Computed values

compound, space group, system, theory, E_f [eV atom⁻¹], expt.
La4Zn3O9, "Cc, monoclinic", -, r2SCAN+U, -2.91, -
Au3GaAl8, Pm-3m, -, revTPSS, -0.24, -
In4Ga2O9, C2/c, -, DFT-HSE06, -1.72, -
Ni5Ta3O12, "P1, triclinic", -, DFT-r2SCAN, -2.02, -
chalcopyrite lithium gallium telluride, -, -, r2SCAN+rVV10, -0.72, -
kagome-staircase nickel orthovanadate, -, -, r2SCAN+U, -1.90, -
ScAuGe, "F-43m, cubic", -, DFT-r2SCAN, -0.78, -
SmPS4, I41/acd, -, DFT-r2SCAN, -1.25, -
Mn2Ga2S5, "P-3m1, trigonal", -, r2SCAN+rVV10, -0.94, -
Sc3As2Se, "Immm, orthorhombic", -, DFT-PBEsol, -1.56, -
tungsten disilicide (WSi2), "Fddd, orthorhombic", -, DFT-r2SCAN, -0.18, "WSi2 (MoSi2-type, C11b, I4/mmm): formation enthalpy = -92 kJ/mol, or -0.318 eV/atom (298 K)"
BaNiCu4, "P-6m2, hexagonal", -, DFT-r2SCAN, 0.05, -
Y2PtTe2, "P-3m1, trigonal", -, r2SCAN+rVV10, -1.17, -
titanium arsenide (TiAs), "Fm-3m, cubic", -, DFT-r2SCAN, -0.96, TiAs (P63/mmc): formation enthalpy = -35.8 kcal/mol (298 K)
Ag24TcSb7O31F, "P1, triclinic", -, DFT-r2SCAN, -0.79, -
TiAu2, "I4/mmm, tetragonal", spin-restricted, DFT-r2SCAN, -0.46, -